Computed values

We ran r2SCAN+rVV10 and r2SCAN on BaCaMgAs2 (#36) and found that its electron Frohlich coupling is 1.01, its electron polaron binding is 24 meV, its electron polaron mass is 0.43 m_e, its hole Frohlich coupling is 1.05, its hole polaron binding is 25 meV and its hole polaron mass is 0.48 m_e.

When KSi (I41/acd) is calculated with r2SCAN meta-GGA, the electron Frohlich coupling is 1.07, the electron polaron binding is 21 meV, the electron polaron mass is 0.47 m_e, the hole Frohlich coupling is 1.66, the hole polaron binding is 34 meV and the hole polaron mass is 1.2 m_e.

We ran r2SCAN meta-GGA on thallium dichromate (#2) and found that its electron Frohlich coupling is 9.01, its hole Frohlich coupling is 7.36 and its mean longitudinal polar phonon is 20 meV.

When Sr3Y(BO3)3 (R-3) is calculated with r2SCAN meta-GGA, the electron Frohlich coupling is 3.03, the electron polaron binding is 170 meV, the electron polaron mass is 1.1 m_e, the hole Frohlich coupling is 11.7 and the mean longitudinal polar phonon is 53 meV.

When zinc-blende boron arsenide is calculated with r2SCAN meta-GGA, the electron Frohlich coupling is 0.004, the electron polaron binding is 0.38 meV, the electron polaron mass is 0.29 m_e, the hole Frohlich coupling is 0.004, the hole polaron binding is 0.39 meV and the hole polaron mass is 0.31 m_e.

When Rb4CdBr6 (#167) is calculated with r2SCAN+rVV10 and r2SCAN, the electron Frohlich coupling is 3.39, the electron polaron binding is 60 meV, the electron polaron mass is 0.91 m_e and the mean longitudinal polar phonon is 17 meV.

When CaCuN (#131) is calculated with r2SCAN meta-GGA, the electron Frohlich coupling is 0.284, the electron polaron binding is 13 meV, the electron polaron mass is 0.22 m_e and the mean longitudinal polar phonon is 47 meV.

When SbF4 (P21/c) is calculated with r2SCAN+rVV10 and r2SCAN, the electron Frohlich coupling is 7.83, the hole Frohlich coupling is 13.3 and the mean longitudinal polar phonon is 34 meV.

We ran r2SCAN+rVV10 and r2SCAN on InAlTe3 (#9) and found that its electron Frohlich coupling is 0.521, its electron polaron binding is 9.9 meV, its electron polaron mass is 0.30 m_e and its mean longitudinal polar phonon is 19 meV.

When Cs2Cu2TiSe4 (#132) is calculated with r2SCAN+rVV10 and r2SCAN, the electron Frohlich coupling is 1.60, the electron polaron binding is 25 meV, the electron polaron mass is 1.1 m_e, the hole Frohlich coupling is 1.91, the hole polaron binding is 30 meV and the hole polaron mass is 1.6 m_e.

We ran r2SCAN meta-GGA on magnesium sulfide (#216) and found that its electron Frohlich coupling is 0.890, its electron polaron binding is 48 meV, its electron polaron mass is 0.33 m_e, its hole Frohlich coupling is 2.29, its hole polaron binding is 127 meV and its hole polaron mass is 3.0 m_e.

We ran r2SCAN meta-GGA on V4Co5As5 (#82) and found that its electron Frohlich coupling is 0.256, its electron polaron binding is 12 meV, its electron polaron mass is 1.1 m_e and its mean longitudinal polar phonon is 46 meV.

We ran r2SCAN meta-GGA on Pd2Sc2O7 (Fd-3m) and found that its electron Frohlich coupling is 1.24, its electron polaron binding is 62 meV, its electron polaron mass is 1.3 m_e, its hole Frohlich coupling is 1.78, its hole polaron binding is 90 meV and its hole polaron mass is 2.9 m_e.

We ran r2SCAN meta-GGA on LiNdGeO4 (#60) and found that its electron Frohlich coupling is 2.08, its electron polaron binding is 132 meV, its electron polaron mass is 0.71 m_e, its hole Frohlich coupling is 6.22 and its mean longitudinal polar phonon is 62 meV.

When Pb2Fe(CN)6 (P-3) is calculated with r2SCAN+rVV10 and r2SCAN, the electron Frohlich coupling is 4.89, the electron polaron binding is 149 meV and the mean longitudinal polar phonon is 28 meV.

We ran r2SCAN meta-GGA on Hg2GeSiP4 (#82) and found that its electron Frohlich coupling is 0.144, its electron polaron binding is 3.5 meV, its electron polaron mass is 0.091 m_e, its hole Frohlich coupling is 0.242, its hole polaron binding is 6.0 meV and its mean longitudinal polar phonon is 25 meV.